Computed values

FePtPd₃Ni₃ [P4̄m2, #115], substitutional Ga on the Ni site (next to 4 Ni, 4 Pd and 4 Pt), 1 in 12 by r2SCAN → near-Fermi-level density of states (DOS, window half-width ≈ 0.4 eV) 0.867 states/eV per atom, spin polarization P close to the Fermi level -62.20 %, total magnetic moment per cell 26.44 μB, largest atomic spin magnetic moment 3.437 μB
WPd6Zn [P4/mmm], neutral W-on-Zn antisite, 32-atom cell by PBEsol → near-Fermi-level density of states (DOS, window half-width ≈ 0.4 eV) 0.739 states/eV per atom
Pt₅Au [P4/mmm, #123], substitutional Ga on the Pt site (site 3 of 3), 1 in 20 by MS0 → near-Fermi-level density of states (DOS, window half-width ≈ 0.4 eV) 1.141 states/eV per atom
Cu₃In [P6₃/mmc, #194], substitutional Mg on the In site, 1 in 6 by r2SCAN → near-Fermi-level density of states (DOS, window half-width ≈ 0.4 eV) 0.305 states/eV per atom
ZrNi₄Ga [F4̄3m, #216], neutral Zr-on-Ni antisite, 24-atom cell by HSE06 → near-Fermi-level density of states (DOS, window half-width ≈ 0.4 eV) 0.493 states/eV per atom
Sr₂Pt₄Zn₃Al [P4̄m2, #115] by PBEsol → near-Fermi-level density of states (DOS, window half-width ≈ 0.4 eV) 0.347 states/eV per atom
MnPt₂Ni₅ [Pmmm, #47], substitutional Ag on the Ni site (site 2 of 4), 1 in 20 by r2SCAN → near-Fermi-level density of states (DOS, window half-width ≈ 0.4 eV) 0.853 states/eV per atom, spin polarization P close to the Fermi level -56.40 %, total magnetic moment per cell 33.16 μB, largest atomic spin magnetic moment 3.848 μB
La₂Ir₃PdAl₄ [P4̄m2, #115], substitutional Pt on the Pd site, 1 in 4 by HSE06 → near-Fermi-level density of states (DOS, window half-width ≈ 0.4 eV) 0.488 states/eV per atom
HfZrTi₄N₆ [P3m1, #156], substitutional C on the N site (site 2 of 6), 1 in 24 by HISS → near-Fermi-level density of states (DOS, window half-width ≈ 0.4 eV) 0.289 states/eV per atom
delta-AuSn [P63/mmc] by HSE03 → near-Fermi-level density of states (DOS, window half-width ≈ 0.4 eV) 0.301 states/eV per atom
YCo₂P₂ [P3̄m1, #164], substitutional Bi on the P site, 1 in 12 by LDA → near-Fermi-level density of states (DOS, window half-width ≈ 0.4 eV) 0.702 states/eV per atom
Hf₄ZrTiN₆ [P3, #143] by vdW-DF2 → near-Fermi-level density of states (DOS, window half-width ≈ 0.4 eV) 0.294 states/eV per atom